First-principles data

Crystal  Space group  System  Theory  Result
Ba$_2$Sr$_2$AgAuO$_4$F$_2$  C2/m  4 + 4 superlattice  HISS+SOC  m$_e$* 1.21 m₀
Pb$_2$CdSnSe$_2$S$_2$  Pm  1 + 1 superlattice  MACE-MPA-0 (machine-learned potential)  bulk modulus B 45 GPa